First-principles data

diamond-cubic Ge, substitutional Mg impurity, at the measured lattice, charge -1, spin 1/2, about Cs symmetry, nucleus: Ge with 4 Ge at 2.42 to 2.45 Å, 2.42 Å from the atom with the most spin | HSE06 (remark: not fully relaxed; probably depends on the cell's size; sensitive to the k-mesh; the isotropic part lacks core polarization) | smallest-magnitude principal value of the ⁷³Ge hyperfine tensor: 0.70 MHz | intermediate-magnitude principal value of the ⁷³Ge hyperfine tensor: 3.23 MHz | ⁷³Ge A-tensor eigenvalue of largest magnitude: 3.86 MHz